According to r2SCAN+rVV10, the reaction O-H* + Mo(cht)(CO)3 → O-Mo(CO)3(cht·H)* (Mo(cht)(CO)3 = tricarbonyl(cycloheptatriene)molybdenum) at a full inhibitor layer of bis(dimethylamino)dimethylsilane (bound by SiMe2(NMe2)2 + H* → SiC4H12N* + C2H7N; 2.1 per nm²) on a-SiO2 slab with 4.1 surface OH per nm² (simulation cell cross-section 1.45 nm²) (remark: one patch of a glass that a learned potential made; the slab has a lower form) has a d(H–C) of the reacting pair at the TS of 1.34 Å, a d(Mo–O) of the reacting pair at the TS of 2.32 Å, a d(O–H) of the reacting pair at the TS of 1.27 Å and a d(Mo–C) of the reacting pair at the TS of 3.27 Å.

According to r2SCAN+rVV10, the reaction O-H* + AlMe2(OiPr) → O-AlMe(OiPr)* + CH4 (AlMe2(OiPr) = isopropoxodimethylaluminium) at a full inhibitor layer of acetylacetone (enol) (bound by Hacac + OH* → C5H7O2* + H2O; 3.6 per nm²), less one molecule per cell, on a-Al2O3 slab with 7.2 surface OH per nm² (simulation cell cross-section 1.11 nm²) (remark: one patch of a glass that a learned potential made; the slab has a lower form) has a d(H–C) of the reacting pair at the TS of 1.41 Å, a d(Al–O) of the reacting pair at the TS of 1.77 Å, a d(O–H) of the reacting pair at the TS of 1.24 Å and a d(Al–C) of the reacting pair at the TS of 2.15 Å.

At the r2SCAN+rVV10 level, the reaction O-H* + Ru(tmm)(CO)3 → O-Ru(CO)3(tmm·H)* (Ru(tmm)(CO)3 = tricarbonyl(trimethylenemethane)ruthenium) at a full inhibitor layer of bis(dimethylamino)dimethylsilane (bound by SiMe2(NMe2)2 + H* → SiC4H12N* + C2H7N; 1.7 per nm²) on a-HfO2 slab with 6.7 surface OH per nm² (simulation cell cross-section 1.19 nm²) (remark: one patch of a glass that a learned potential made) shows a d(H–C) of the reacting pair at the TS of 1.30 Å, a d(Ru–O) of the reacting pair at the TS of 2.11 Å, a d(O–H) of the reacting pair at the TS of 1.29 Å and a d(Ru–C) of the reacting pair at the TS of 3.21 Å.

At the r2SCAN+rVV10 level, the reaction N-H* + Ru(C6H6)(chd) → N-Ru(C6H6)(chd·H)* (Ru(C6H6)(chd) = (benzene)(1,3-cyclohexadiene)ruthenium) at a full inhibitor layer of acetic acid (bound by AcOH + NH2* → C2H3O2* + NH3; 4.3 per nm²), less one molecule per cell, on a-Si3N4 with 4.3 NH2/nm² and 4.3 NH/nm² (simulation cell cross-section 1.16 nm²) (remark: a spectator ligand has slipped on or left its metal; one patch of a glass that a learned potential made; the slab has a lower form) shows a d(H–C) of the reacting pair at the TS of 2.49 Å, a d(Ru–N) of the reacting pair at the TS of 2.12 Å, a d(N–H) of the reacting pair at the TS of 1.49 Å and a d(Ru–C) of the reacting pair at the TS of 2.16 Å.